Calculated properties

Calculations on ScFeF5 (C2/c, no. 15) with r2SCAN+U yield a B0 of 99 GPa.
With strained cells' levels (r2SCAN, without spin-orbit coupling), we obtain for CeBa3Te7 (Imm2, no. 44) (temperature: 600, bands: hse06, carriers: holes, doping: 19) a deformation potential E_def of the valence band of 0.9 eV.
Calculations on Bi2Al2NaKSb6 (Pmn2_1, no. 31) with r2SCAN+rVV10 yield a theoretical density of 5.44 g/cc, a formation energy ΔEcp relative to the most competing phases of 12 meV atom⁻¹ and a cohesive energy of 2.87 eV/atom.
Calculations on B3ON2F (Pmmn, no. 59) with r2SCAN+rVV10 yield a net magnetization of 0.00 μ_B/atom.